Within DFT (PBE), PbBi2O4 (space group R-3m) (element: Bi) is found to have an electric field gradient V$_{zz}$ at the Bi site of -50.59 10²¹ V/m², an EFG asymmetry parameter η at Bi of 0.00, a ²⁰⁹Bi quadrupole coupling constant of 516.26 MHz and a highest Bi-209 NQR transition frequency of 86.04 MHz.